Task: estimate the r2SCAN+rVV10 and r2SCAN result for monoclinic AsP5 (Cm, #8) (remark: signs depend on the cell's orientation).
Answer: piezoelectric matrix element e11 (stress-charge form) 0.11 C m⁻², piezoelectric matrix element e12 (stress-charge form) -0.09 C m⁻², piezoelectric matrix element e13 (stress-charge form) 0.01 C m⁻², piezoelectric matrix element e15 (stress-charge form) -0.01 C m⁻², piezoelectric matrix element e24 (stress-charge form) 0.03 C m⁻² and piezoelectric matrix element e26 (stress-charge form) 0.04 C m⁻²

Q: What does r2SCAN+rVV10 and r2SCAN give for tetragonal GaZn2AgTe4 (I-42m, #121) (remark: signs depend on the cell's orientation)?
A: The piezoelectric matrix element e14 (stress-charge form) is 0.02 C m⁻² and the piezoelectric matrix element e36 (stress-charge form) is 0.07 C m⁻².

Task: estimate the r2SCAN result for PbBAsO5 (P31) (remark: signs depend on the cell's orientation).
Answer: piezoelectric matrix element e11 (stress-charge form) 0.15 C m⁻², piezoelectric matrix element e14 (stress-charge form) 0.11 C m⁻², piezoelectric matrix element e15 (stress-charge form) 0.01 C m⁻², piezoelectric matrix element e22 (stress-charge form) 0.05 C m⁻², piezoelectric matrix element e31 (stress-charge form) -0.08 C m⁻² and piezoelectric matrix element e33 (stress-charge form) -0.30 C m⁻²

Task: estimate the r2SCAN result for Sr5(BO3)3Br (C2221) (remark: signs depend on the cell's orientation).
Answer: piezoelectric matrix element e14 (stress-charge form) 0.03 C m⁻², piezoelectric matrix element e25 (stress-charge form) 0.81 C m⁻² and piezoelectric matrix element e36 (stress-charge form) -0.11 C m⁻²

Q: What does r2SCAN+rVV10 and r2SCAN give for Ag3SbSe2S2 (C2) (remark: signs depend on the cell's orientation)?
A: The piezoelectric matrix element e34 (stress-charge form) is 0.03 C m⁻² and the piezoelectric matrix element e36 (stress-charge form) is -0.16 C m⁻².

Q: What does r2SCAN+rVV10 and r2SCAN give for orthorhombic SnAg2BaSe4 (I222, #23) (remark: signs depend on the cell's orientation)?
A: The piezoelectric matrix element e14 (stress-charge form) is -0.04 C m⁻², the piezoelectric matrix element e25 (stress-charge form) is -0.13 C m⁻² and the piezoelectric matrix element e36 (stress-charge form) is -0.13 C m⁻².

Task: estimate the r2SCAN+U and HSE06 result for monoclinic SnFeLaCaO6 (Pc, #7) (remark: signs depend on the cell's orientation).
Answer: piezoelectric matrix element e31 (stress-charge form) -0.04 C m⁻², piezoelectric matrix element e32 (stress-charge form) 0.04 C m⁻², piezoelectric matrix element e33 (stress-charge form) 0.03 C m⁻² and piezoelectric matrix element e35 (stress-charge form) 0.16 C m⁻²

Q: What does r2SCAN give for cubic Sn2K2O3 (remark: signs depend on the cell's orientation)?
A: The piezoelectric matrix element e14 (stress-charge form) is -0.04 C m⁻².

Task: estimate the r2SCAN result for orthorhombic CaAlSiO5H (P212121, #19) (remark: signs depend on the cell's orientation).
Answer: piezoelectric matrix element e14 (stress-charge form) 0.22 C m⁻², piezoelectric matrix element e25 (stress-charge form) 0.00 C m⁻² and piezoelectric matrix element e36 (stress-charge form) 0.06 C m⁻²

Q: What does r2SCAN+U+rVV10 and HSE06 give for alpha-chromium(III) oxyhydroxide (R3m, #160) (remark: signs depend on the cell's orientation)?
A: The piezoelectric matrix element e15 (stress-charge form) is 0.13 C m⁻², the piezoelectric matrix element e22 (stress-charge form) is -0.04 C m⁻², the piezoelectric matrix element e31 (stress-charge form) is 1.25 C m⁻² and the piezoelectric matrix element e33 (stress-charge form) is 4.08 C m⁻².

Q: What does r2SCAN give for Mg2SnO4 (P4122) (remark: signs depend on the cell's orientation)?
A: The piezoelectric matrix element e14 (stress-charge form) is 0.01 C m⁻².

Task: estimate the r2SCAN result for cubic Bi6Sr4O19 (I23, #197) (remark: signs depend on the cell's orientation).
Answer: piezoelectric matrix element e14 (stress-charge form) -0.39 C m⁻²

Q: What does r2SCAN give for hexagonal C3S (P63mc, #186) (remark: signs depend on the cell's orientation)?
A: The piezoelectric matrix element e15 (stress-charge form) is 0.18 C m⁻², the piezoelectric matrix element e31 (stress-charge form) is 0.61 C m⁻² and the piezoelectric matrix element e33 (stress-charge form) is -0.94 C m⁻².

Task: estimate the r2SCAN result for orthorhombic BeHgSe2 (Pna21, #33) (remark: signs depend on the cell's orientation).
Answer: piezoelectric matrix element e15 (stress-charge form) 0.13 C m⁻², piezoelectric matrix element e24 (stress-charge form) 0.16 C m⁻², piezoelectric matrix element e31 (stress-charge form) 0.13 C m⁻², piezoelectric matrix element e32 (stress-charge form) 0.14 C m⁻² and piezoelectric matrix element e33 (stress-charge form) -0.14 C m⁻²

Task: estimate the r2SCAN result for tetragonal ZnMgSi2P4 (I-4, #82) (remark: signs depend on the cell's orientation).
Answer: piezoelectric matrix element e14 (stress-charge form) 0.09 C m⁻², piezoelectric matrix element e15 (stress-charge form) 0.05 C m⁻², piezoelectric matrix element e31 (stress-charge form) 0.05 C m⁻² and piezoelectric matrix element e36 (stress-charge form) 0.06 C m⁻²

Q: What does r2SCAN give for orthorhombic ordered Cd0.5Zn0.5O (Cmc21, #36) (remark: signs depend on the cell's orientation)?
A: The piezoelectric matrix element e15 (stress-charge form) is 0.77 C m⁻², the piezoelectric matrix element e24 (stress-charge form) is -1.00 C m⁻², the piezoelectric matrix element e31 (stress-charge form) is 0.68 C m⁻², the piezoelectric matrix element e32 (stress-charge form) is -0.75 C m⁻² and the piezoelectric matrix element e33 (stress-charge form) is 0.14 C m⁻².

Q: What does r2SCAN give for KGa3 (I-4m2) (remark: signs depend on the cell's orientation)?
A: The piezoelectric matrix element e15 (stress-charge form) is 0.12 C m⁻² and the piezoelectric matrix element e31 (stress-charge form) is -0.01 C m⁻².

Task: estimate the r2SCAN result for monoclinic WBa2O3F4 (Cc, #9) (remark: signs depend on the cell's orientation).
Answer: piezoelectric matrix element e11 (stress-charge form) 0.14 C m⁻², piezoelectric matrix element e12 (stress-charge form) 0.16 C m⁻², piezoelectric matrix element e13 (stress-charge form) -0.34 C m⁻², piezoelectric matrix element e15 (stress-charge form) 0.26 C m⁻², piezoelectric matrix element e24 (stress-charge form) 0.01 C m⁻² and piezoelectric matrix element e26 (stress-charge form) -0.07 C m⁻²

Q: What does r2SCAN give for rhombohedral AlTa3P6O24 (R3, #146) (remark: signs depend on the cell's orientation)?
A: The piezoelectric matrix element e11 (stress-charge form) is 0.01 C m⁻², the piezoelectric matrix element e14 (stress-charge form) is -0.05 C m⁻², the piezoelectric matrix element e15 (stress-charge form) is 0.06 C m⁻², the piezoelectric matrix element e22 (stress-charge form) is 0.05 C m⁻², the piezoelectric matrix element e31 (stress-charge form) is -0.05 C m⁻² and the piezoelectric matrix element e33 (stress-charge form) is -0.10 C m⁻².

Task: estimate the r2SCAN result for MgGaAlS4 (I-4) (remark: signs depend on the cell's orientation).
Answer: piezoelectric matrix element e14 (stress-charge form) -0.18 C m⁻², piezoelectric matrix element e15 (stress-charge form) -0.05 C m⁻², piezoelectric matrix element e31 (stress-charge form) -0.06 C m⁻² and piezoelectric matrix element e36 (stress-charge form) -0.27 C m⁻²

Task: estimate the r2SCAN result for tetragonal copper(I) tetrathiophosphate (I-42m, #121) (remark: signs depend on the cell's orientation).
Answer: piezoelectric matrix element e14 (stress-charge form) -0.16 C m⁻² and piezoelectric matrix element e36 (stress-charge form) -0.12 C m⁻²

Q: What does r2SCAN+rVV10 and r2SCAN give for 3R-MoTe2 (R3m) (remark: signs depend on the cell's orientation)?
A: The piezoelectric matrix element e15 (stress-charge form) is 0.05 C m⁻², the piezoelectric matrix element e22 (stress-charge form) is -0.62 C m⁻², the piezoelectric matrix element e31 (stress-charge form) is 0.00 C m⁻² and the piezoelectric matrix element e33 (stress-charge form) is 0.11 C m⁻².

Task: estimate the r2SCAN result for cubic Mg4P6ON12 (I-43m, #217) (remark: signs depend on the cell's orientation).
Answer: piezoelectric matrix element e14 (stress-charge form) 0.20 C m⁻²

Task: estimate the r2SCAN result for orthorhombic cadmium diphosphide (remark: signs depend on the cell's orientation).
Answer: piezoelectric matrix element e15 (stress-charge form) -0.01 C m⁻², piezoelectric matrix element e24 (stress-charge form) 0.05 C m⁻², piezoelectric matrix element e31 (stress-charge form) -0.09 C m⁻², piezoelectric matrix element e32 (stress-charge form) -0.04 C m⁻² and piezoelectric matrix element e33 (stress-charge form) -0.01 C m⁻²

Q: What does r2SCAN+rVV10 and r2SCAN give for orthorhombic cesium monoantimonide (P212121, #19) (remark: signs depend on the cell's orientation)?
A: The piezoelectric matrix element e14 (stress-charge form) is 0.05 C m⁻², the piezoelectric matrix element e25 (stress-charge form) is 0.17 C m⁻² and the piezoelectric matrix element e36 (stress-charge form) is -0.01 C m⁻².

Q: What does r2SCAN give for tetragonal BeCdSe2 (I-42d, #122) (remark: signs depend on the cell's orientation)?
A: The piezoelectric matrix element e14 (stress-charge form) is 0.09 C m⁻² and the piezoelectric matrix element e36 (stress-charge form) is 0.05 C m⁻².

Task: estimate the r2SCAN+rVV10 and r2SCAN result for Ba2SiSe5 (Cm) (remark: signs depend on the cell's orientation).
Answer: piezoelectric matrix element e31 (stress-charge form) 0.15 C m⁻², piezoelectric matrix element e32 (stress-charge form) 0.09 C m⁻², piezoelectric matrix element e33 (stress-charge form) -0.79 C m⁻² and piezoelectric matrix element e35 (stress-charge form) 0.31 C m⁻²

Task: estimate the r2SCAN result for chalcopyrite copper aluminum selenide (remark: signs depend on the cell's orientation).
Answer: piezoelectric matrix element e14 (stress-charge form) 0.06 C m⁻² and piezoelectric matrix element e36 (stress-charge form) 0.03 C m⁻²

Task: estimate the r2SCAN result for orthorhombic NbBi2O5F (Pca21, #29) (remark: signs depend on the cell's orientation).
Answer: piezoelectric matrix element e15 (stress-charge form) -6.48 C m⁻², piezoelectric matrix element e24 (stress-charge form) 0.49 C m⁻², piezoelectric matrix element e31 (stress-charge form) -5.21 C m⁻², piezoelectric matrix element e32 (stress-charge form) -2.60 C m⁻² and piezoelectric matrix element e33 (stress-charge form) -5.79 C m⁻²

Task: estimate the r2SCAN result for triclinic hilgardite (Ca2B5O9Cl·H2O) (P1, #1) (remark: signs depend on the cell's orientation).
Answer: piezoelectric matrix element e21 (stress-charge form) -0.22 C m⁻², piezoelectric matrix element e22 (stress-charge form) 0.07 C m⁻², piezoelectric matrix element e23 (stress-charge form) -0.10 C m⁻², piezoelectric matrix element e24 (stress-charge form) -0.01 C m⁻², piezoelectric matrix element e25 (stress-charge form) 0.03 C m⁻² and piezoelectric matrix element e26 (stress-charge form) -0.04 C m⁻²

Task: estimate the r2SCAN+rVV10 and r2SCAN result for 3R-tungsten(IV) sulfide (remark: signs depend on the cell's orientation).
Answer: piezoelectric matrix element e15 (stress-charge form) 0.02 C m⁻², piezoelectric matrix element e22 (stress-charge form) -0.35 C m⁻², piezoelectric matrix element e31 (stress-charge form) 0.00 C m⁻² and piezoelectric matrix element e33 (stress-charge form) 0.08 C m⁻²

Task: estimate the r2SCAN result for orthorhombic Ba2Si5N8 (Pmn21, #31) (remark: signs depend on the cell's orientation).
Answer: piezoelectric matrix element e15 (stress-charge form) 0.18 C m⁻², piezoelectric matrix element e24 (stress-charge form) 0.07 C m⁻², piezoelectric matrix element e31 (stress-charge form) 0.14 C m⁻², piezoelectric matrix element e32 (stress-charge form) 0.10 C m⁻² and piezoelectric matrix element e33 (stress-charge form) -0.19 C m⁻²